Computed values

formula	space group	case	functional	magnetization M [μ_B/atom]
CdNiCl₄	C2/m	uniaxial [010] strain of -1.2%	rVV10	0.33